Simulation summary

Crystal & Case & Functional & Remark & E$_{TS}$ − E(separately adsorbed products) [eV] \\
\hline
Mo(C$_6$H$_6$)(CO)* → Mo(C$_6$H$_6$)* + CO* on Mo(110) precovered with 8.0 O atoms/nm² & surface cell area 1.12 nm² & rev-vdW-DF2 & this method missed its lab check on clean surfaces' barriers; the barrier may be too high, as the path starts above the reactants' lowest state; the layer rearranges into a higher form than its reference, and a lower one may exist & 0.55 \\